DFT results

WMo3S4Te4 (space group P-6m2), +0.75% shear strain between [11-20] and [1-100]; HSE06+D3(BJ); calculated band gap 0.00 eV
NaSO4 (space group P-1); DD-r2SCANH; calculated band gap 10.06 eV
monoclinic Ca1 Ga2 O6 Si1 (space group Cc); SevenNet-l3i5 (machine-learned potential); formation energy -2.39 eV per atom
AlTe (space group C2/m); PBEsol+D3(BJ); conduction-band effective mass 0.29 mₑ